formula  method  remark  valence band offset of the film with respect to the substrate [eV]  conduction band offset of the film with respect to the substrate [eV]
film of Nd2S3 (101) on BaSnO3 (110)  r2SCAN+rVV10 with HSE06 band edges  4f levels left out  2.18  1.03